DFT results

formula & symmetry & functional & excess of the least direct gap over the band gap by DD-r2SCANH [eV] \\
\hline
Sr$_{4}$OBr$_{6}$ & P6$_{3}$mc & DD-r2SCANH with spin-orbit coupling & 0.00 \\
ScBr3 & R-3 & DD-r2SCANH with spin-orbit coupling & 0.31 \\